DFT results

Crystal  Space group  Case  Method  Calculated VBM–CBM gap [eV]
PtTiCuAl3  Pmm2  -  HSE06  0.0
PtAu3  C2/m  +2.4% biaxial strain in the (001) plane  HSE06  0.0